Simulation summary

Crystal & Symmetry & System & Functional & ΔE vs. the undeformed cell [meV/atom] & Average of the two in-plane principal stresses (tension taken as positive) [GPa] \\
\hline
LaSi2NbO8 & #119 & biaxially strained by +2.25% in the (001) plane, cell otherwise fixed & PET-OMat-S (machine-learned potential) & 12.14 & 6.577 \\